Computed values

ordered Sn0.5Ge0.5S, freestanding sheet, on the lattice of SnGeSe2 by r2SCAN (remark: doubtful) → CBM depth below vacuum 3.64 eV
ordered HfGe0.5Sn0.5 (space group R3m) by r2SCAN → mean atomic volume 22.4 Å^3/atom